pseudomorphic Si0.5Ge0.5 on Si(001), Ge vacancy (charge -1; spin moment 1 μB; 7.8 Å into the Si0.5Ge0.5 from the interface; nearest its centre are Si at 1.9 Å, Si at 2.0 Å and Ge at 2.0 Å) in a stack by PBEsol on HSE06 geometries (remark: atoms' shifts narrowly missed their lab check; one small model of the interface) → defect-induced Si 2p XPS binding energy shift in the initial-state approximation, averaged over 2 atoms located 3.7 Å from the center of the defect -0.14 eV, defect-induced Si 2p XPS binding energy shift in the initial-state approximation, averaged over 3 atoms located 3.8 Å from the center of the defect -0.22 eV, defect-induced initial-state Ge 2p CLS of a single atom at 3.8 Å from the centre of the defect -0.23 eV, defect-induced initial-state Si 2p CLS of a single atom at 3.9 Å from the centre of the defect -0.34 eV, defect-induced Ge 2p XPS binding energy shift in the initial-state approximation, averaged over 2 atoms located 3.9 Å from the center of the defect -0.34 eV, defect-induced initial-state Ge 2p CLS of a single atom at 4.0 Å from the centre of the defect -0.33 eV